Calculated properties

PBEsol run on Ti2RuCu in P4mm (remark: without LO-TO splitting) finished: highest-frequency Γ mode without LO–TO splitting = 306 cm-1
AM05 run on wurtzite GaP in P63mc finished: conduction-band effective mass = 0.18 m_e [measured: GaP (zincblende, F-43m): electron mass 0.35 m_e]